| crystal | symmetry | case | method | remark | result |
|---|---|---|---|---|---|
| surface-fluorinated rutile-type SnO₂(110) with an areal F density of 9.3 nm⁻² | - | reaction Sn* + F* + NH3(g) → Sn(NH2)* + HF(g) at a top Sn atom (originally bonded to 5 O and 1 F), cell area 1.29 nm² | RPBE//r2SCAN+rVV10 | not checked against measurements; a state may be metastable; sensitive to the slab's thickness | reaction energy of the ligand's uptake 0.43 eV |
| rhombohedral antimony(III) telluride | - | Ba replacing Sb | HSE | this method missed its lab check | highest stable charge 0.00 e; lowest stable charge -1 e |
| added silver atom in sp²-hybridized amorphous BN | - | charge state q = +1, arithmetic mean over cells | r²SCAN | the glass is a bond-switching model | Bader charge of Ag (at the transition state of migration) 0.58 e; net spin moment (at the transition state of migration) 0.0 μB; distance from Ag to its nearest atom (at the transition state of migration) 2.23 Å; strain energy of the glass (at the transition state of migration) -1.69 eV |
| reaction Mo(CH2CHCH2)Cp(CO)2* → Mo(CH2CHCH2)(CO)2* + (Cp)* on Mo(321) precovered with 1.8 (Cp) per nm² | - | A = 1.67 nm² | optB88-vdW//rev-vdW-DF2 | the same calculation in rev-vdW-DF2 missed its lab check on clean surfaces' barriers; the barrier may be far too high, as the path may not begin at the reactant's lowest pose; a lower path, on which other bonds change too, may exist; the clean surface was searched harder than the layer; only an estimate, as no saddle converged | energy of the transition state less that on the clean surface, both relative to the gas 4.58 eV |
| ZnF2(110) | - | ligand transfer F* + CCl4 → Cl* + CFCl3, which hands Cl to a top Zn atom (originally bonded to 5 F), 1.65 nm² cell | r2SCAN+rVV10 | - | length of the new Cl-Zn bond in the product 2.54 Å |
| diamond cubic silicon | Fd-3m, No. 227 | complex formed by a substitutional Sb atom and a substitutional Au atom, charge -1, spin 1/2, about Cs symmetry, nucleus: Si with 4 Si at 2.34 to 2.36 Å, 5.82 Å from the atom with the most spin, mean of 2 alike | DD-PBE0 on HSE06 geometries | the isotropic part lacks core polarization | isotropic ²⁹Si hyperfine coupling a -10.4 MHz; axial ²⁹Si hyperfine coupling b (A∥ = a + 2b) -1.98 MHz |
| a Si dangling bond (backed by two Si and one Ge) near the interface of SiO2 on Si0.75Ge0.25(110) strained to Si | - | 0.8 Å into the Si0.75Ge0.25 from interface 2, total charge +1, reaction: Si-H + H on an anion → bare Si + H2 | HSE06 + transition-state theory with a kT/h prefactor | one path at one site in one model; the H2 is bound to the site; the reactants have a lower arrangement; this method missed its lab check | log10 of the zero-point-corrected forward rate per second (at 125 °C) 7.8; log10 of the zero-point-corrected forward rate per second (at 400 °C) 10.1 |
| In-for-Ti substitution at one site 0.2 Å below the TiN(100) surface | - | relaxed In position: off-site | RPBE on rescaled rev-vdW-DF2 geometries | the same calculation in rev-vdW-DF2 missed its lab check on pure metals; run without spin, though it may be magnetic | substitution energy (In taken from gaseous InH3 minus 3/2 H2, Ti returned to solid Ti) 1.38 eV; segregation energy (from the like site 4.2 Å deep, negative if this site is favored) -2.90 eV |
| single Hf adatom at an A step (with a square microfacet) of Ir(111) | - | - | GGA-PBEsol | the same calculation in r2SCAN+rVV10 missed its lab check on barriers | hopping barrier on the upper terrace 0.447 eV; hopping barrier along the step's foot 0.672 eV; barrier for descending the step by a hop, from its upper edge 0.956 eV; Ehrlich-Schwoebel barrier by a hop (descent saddle less terrace saddle) 0.641 eV; barrier for descending the step by exchange, from its upper edge 0.832 eV; Ehrlich-Schwoebel barrier by exchange (descent saddle less terrace saddle) 0.516 eV |
| amorphous In-Ga-Zn oxide (In:Ga:Zn = 1:1:2) | - | O atom (bonded to 1 In, 1 Ga and 1 Zn; 3.22 Å from the defect) at an O vacancy (charge +2; the missing O was bonded to 1 Ga and 3 Zn; nearest metals Zn at 2.2 Å, Zn at 2.3 Å, Zn at 2.3 Å, Ga at 2.7 Å and Zn at 3.2 Å) | LAK on r2SCAN geometries | such values missed their lab check; a learned potential made the glass | quadrupole coupling C_Q of ¹⁷O 3.37 MHz |
| bilayer of GaSe-type GaInS2 (S-Ga-In-S from the bottom) on SnSe2 in AbC AbbA stacking | - | site letters run upward, cations lowercase and anions uppercase, layers constrained to equal in-plane lattice constants | r2SCAN+rVV10 | not checked against measurements | computed band gap 1.04 eV |
| *HCOOH → *HCOO + *H on C₂H₅*-precovered Ru(10-15), 5.9 C₂H₅* nm⁻² | - | A = 1.35 nm² | rev-vdW-DF2 | this method missed its lab check on clean surfaces' barriers; the layer has a lower arrangement that the search missed; the layer rearranges into a higher form than its reference, and a lower one may exist; the search may have missed a lower arrangement of the layer; any barrier to entering the layer is left out | energy of the transition state relative to the gas-phase reactant -0.25 eV |
| amorphous indium gallium zinc oxide with an atomic ratio of In:Ga:Zn = 3:1:1 | - | O atom (neighbours In at 2.04 Å (which has 4 O), In at 2.12 Å (5 O), In at 2.15 Å (5 O); 2.58 Å from the defect) at an O vacancy (charge +2; the missing O was bonded to 3 In; nearest metals In at 2.4 Å, In at 2.5 Å, In at 3.0 Å, Zn at 3.1 Å and In at 3.2 Å) | LAK with a full core hole on r2SCAN geometries | such values missed their lab check; a learned potential made the glass | shift of the onset of the O K-edge absorption (relative to the same atom without the defect) 0.10 eV; shift of the centroid of the O K-edge absorption (relative to the same atom without the defect) -0.14 eV |
| F interstitial in amorphous In-Ga-Zn-O (In:Ga:Zn = 1:2:1) | - | site where it relaxes to a fluoride ion in the -1 charge state, d(F–Ga) = 2.03 Å, d(F–In) = 2.32, 2.58 Å, E_F = E_C, μ_F = ½E(F₂) | HISS | a learned potential made the glass; not checked against measurements; one site in one model | formation energy (charge -1) -3.82 eV |
| bare Ta(110) | - | reaction CoCp(CO)2 → Co(C5H5)(CO)* + CO* (dissociative adsorption), 1.23 nm² cell | transition-state theory on r2SCAN+rVV10 | this method missed its lab check on barriers; a structure isn't fully relaxed | log10 of the rate constant of crossing the barrier in s⁻¹ (from the adsorbed state, 100 °C) 7.4; log10 of the rate constant of crossing the barrier in s⁻¹ (from the adsorbed state, 200 °C) 8.6; log10 of the rate constant of crossing the barrier in s⁻¹ (from the adsorbed state, 300 °C) 9.4; log10 of the rate constant of crossing the barrier in s⁻¹ (from the adsorbed state, 400 °C) 10.0 |
| Si-C bond breaking by acid hydrolysis (H₃O⁺, aqueous) in the Si(OH)₃-CH₃ cluster model of a low-dielectric-constant organosilicate | - | extra explicit H2O: 6, etchant: 1 mol/L, mechanism: dissociative | r2SCAN-D4/SMD//B3LYP-D4 | this method missed its lab check; probably too high, as the hydronium must stay beside the bond | Gibbs energy of the reactant complex relative to the separated reactants (25 °C) 14.0 kJ/mol; Gibbs energy of the first transition state relative to the separated reactants (Si-C breaks and H transfer, 25 °C) 155.2 kJ/mol; Gibbs energy of the first intermediate relative to the separated reactants (with the bond broken and nothing in its place, 25 °C) 125.8 kJ/mol; Gibbs energy of the second transition state relative to the separated reactants (H transfer, 25 °C) 124.0 kJ/mol; Gibbs energy of the second intermediate relative to the separated reactants (with the bond broken and nothing in its place, 25 °C) 113.5 kJ/mol; Gibbs energy of the product complex relative to the separated reactants (25 °C) -72.2 kJ/mol |
| amorphous In-Zn-O with In:Zn = 1:1 | - | Zn atom (bonded to 4 O; 3.80 Å from the defect) at interstitial H (charge -1; as a hydroxyl; nearest metals Zn at 2.5 Å, Zn at 2.6 Å, Zn at 2.7 Å, In at 2.9 Å and Zn at 3.2 Å) | LAK on r2SCAN geometries | such values missed their lab check; a learned potential made the glass; it may ionize in a larger cell; metals trap two of the electrons, and in HSE06 such forms are almost never as stable as charge +1 | quadrupole coupling C_Q of ⁶⁷Zn 35.6 MHz |
| reaction of HBr with GaCl₂(H₂O)–AsH₂ (model compound for GaAs) that cleaves the Ga–As linkage in aqueous solution | - | 3 additional explicit water molecules, 1 M preassociated etchant, incoming ligand binds to the metal first | r2SCAN-D4/SMD//B3LYP-D4 | this method missed its lab check; the change with temperature is unreliable; the metal has fewer neighbors than in many solids, so may react far more easily than its film; the metal may hold too few waters; ωB97M-V's barriers on metals are below measured ones | log10 of the Eyring rate per bond in s⁻¹ (80 °C, 1 mol/L of preassociated etchant) 5.7 |
| reaction Ni(EtCp)2* → Ni(cyclo[C(CHCH3)CHCHCHCH])(EtCp)* + H* on Ni/Si-terminated NiSi(111) precovered with 1.3 (EtCp) per nm² | - | A = 1.54 nm² | r2SCAN+rVV10//rev-vdW-DF2 | the same calculation in rev-vdW-DF2 missed its lab check on clean surfaces' barriers | activation barrier from the adsorbed reactant 0.90 eV; reverse activation barrier from the separately adsorbed products 2.09 eV |
| AlN(10-10) with NH₂ and H coadsorbed one per site on all first-layer Al and N atoms respectively | - | band of the antisymmetric N-H stretch of weakly hydrogen-bonded NH2 bonded to Al (2 modes per cell) at the reacting site after the step N-H* + N-Hf(NH2)3* → (N)2Hf(NH2)2* + NH3 (earlier: HfCl4 binds at N-H and loses Cl as HCl, then NH3 replaces the grafted group's Cl with NH2, releasing HCl (three times)), simulation cell of 0.9 nm² | r2SCAN+rVV10 | the product may have lower forms; rough for a hydrogen-bonded group | anharmonic wavenumber (Morse estimate) 3430 cm-1 |
| amorphous indium gallium zinc oxide with an atomic ratio of In:Ga:Zn = 2:1:3 | - | Ga atom (bonded to 4 O at 1.83 to 1.87 Å) (the higher in coupling of 2 such), sample 4, generated by quenching, no defect introduced | r2SCAN with semicore states | such values missed their lab check; a learned potential made the glass | quadrupole coupling C_Q of ⁷¹Ga 16.1 MHz |
| gas-phase ligand exchange Co(acac)2 + AlH(CH3)2 → CoH(acac) + Al(acac)(CH3)2 | - | acac: acetylacetonate | ωB97X-D3(BJ) | - | transition-state entropy at 298 K and 1 bar (relative to the separated reactants, quartet path, step 2 of 2) -184.5 J/(mol K); zero-point contribution to the transition-state enthalpy (relative to the separated reactants, quartet path, step 2 of 2) 8.4 kJ/mol |
| amorphous In-Zn oxide (In:Zn = 1:2) | - | O atom (bonded to 4 In; 3.72 Å from the defect) at interstitial H (charge -1; as H on metal; nearest metals Zn at 1.8 Å, In at 1.9 Å, In at 2.3 Å, Zn at 2.8 Å and Zn at 3.2 Å) | r²SCAN | such values missed their lab check; a learned potential made the glass; usually not the lowest form at this charge; includes a lasting rearrangement of the glass | quadrupole coupling C_Q of ¹⁷O -0.63 MHz; field-gradient asymmetry η 0.65 |
| hydroxylated m-ZrO₂(-111) with 4.5 bridging OH/nm² | - | band of the Zr-O stretch of O bonded to Hf and Zr (mixed with the antisymmetric Zr-O stretch of O bonded to Hf and three Zr; the lower in wavenumber of 2 such; one mode per cell) at the reacting site after the step O-H* + O-HfCl3* → (O)2HfCl2* + HCl (earlier: HfCl4 binds at O-H and loses Cl as HCl), simulation cell of 1.3 nm² | r2SCAN+rVV10 | the product may have lower forms; less sure, as it couples to atoms that were held | share of the named motion in the band 59 % |
| β-ZrF₄(100) decorated with a single ZrF₄ unit | - | ligand transfer F* + NbCl5 → Cl* + NbFCl4, which hands Cl to the added Zr atom (originally bonded to 6 F), cell area 1.54 nm² | r2SCAN+rVV10 | - | Bader charge of the reacting Zr atom at the transition state 2.80 e; Bader charge of the reacting F atom at the transition state -0.72 e; Bader charge of the reacting Nb atom at the transition state 2.50 e; Bader charge of the reacting Cl atom at the transition state -0.63 e |
| bare MgO(100) surface | - | Cl atom (bonded to Ta) of intact adsorbed TaCl5, coverage 0.71 × 10¹⁴ cm⁻² | PBEsol ΔSCF on r2SCAN+rVV10 geometries | not checked against measurements; a bond of the surface opens | core-level Cl 2p3/2 binding-energy shift (relative to Cl bonded to Ta in gaseous TaCl5, a mean over 5 such atoms) -3.03 eV |
| bare Pt(111) | - | ordered monolayer of the phosphonic acid C11H23O3P (R-PO(OH)2 → RPO3H* + ½ H2, R = undec-10-enyl), 5 molecules per nm², 1 per cell | optB88-vdW on rev-vdW-DF2 geometries | this kind of calculation missed its lab check; such changes were mostly too negative; noisy by about 0.05 eV; includes a rearrangement of the surface | change in work function on coating -1.88 eV |
| amorphous In-Zn oxide (In:Zn = 2:1) | - | O atom (bonded to 4 In; 2.82 Å from the defect) at an O vacancy with one H 3.1 Å away (charge -1; as H on metal; the missing O was bonded to 3 In; the metals nearest to the vacant site are In at 1.5 Å, In at 2.1 Å, In at 2.4 Å, Zn at 2.4 Å and In at 3.6 Å) | LAK on r2SCAN geometries | such values missed their lab check; a learned potential made the glass; it may ionize in a larger cell; metals trap two of the electrons, and in HSE06 such forms are almost never as stable as charge +1; includes a lasting rearrangement of the glass | quadrupole coupling C_Q of ¹⁷O 1.82 MHz |
| Zr dopant at the coincidence-site-lattice interface between Mo(110) and two stacked graphene sheets | - | solute on the most compressed Mo site, 1.12 nm² per solute atom, 16:22 surface-cell match, 6.2° rotation, graphene strain -0.1% and -2.6% | r2SCAN+rVV10 | not checked against measurements; an idealized interface, with no sites tried inside the graphene | segregation energy from a substitutional site in bulk Mo (negative if bound) -0.79 eV |
| gas-phase ion-pair formation e⁻ + PtCp2 → PtCp⁺ + Cp⁻ + e⁻ | - | - | ωB97M-V//ωB97X-D3(BJ) | not checked against measurements; a ground state's spin is unsure | thermochemical threshold energy at 0 K 8.65 eV |
| a free-standing (0001) film of 7 cation layers cut from α (corundum, R-3c) Al2O3 | - | indexed on a 4.8 × 4.8 × 13.0 Å cell, 2×2 cell, bare, doped with 1 In for Al per 78 Å² cell, dopants in the middle layers | r2SCAN+rVV10 | not checked against measurements | solution energy (taking up bixbyite In2O3 and giving off corundum) 1.425 eV per In; magnitude of the change on doping in the vacuum-level step 0.21 eV |
| clean anatase TiO₂(101) surface | - | surface O atom (bonded to 2 Ti, and to Ta of the adsorbate; 0.1 Å above the adsorbate-free surface's top heavy atom) beside intact adsorbed TaCl5, coverage 0.86 × 10¹⁴ cm⁻² | PBEsol ΔSCF on r2SCAN+rVV10 geometries | its lab check passed, but had no case like this | core-level O 1s binding energy (from the vacuum level of the adsorbate-free surface, calibrated to one measured line) 536.21 eV; core-level O 1s binding-energy shift (relative to the substrate's own line) 0.54 eV |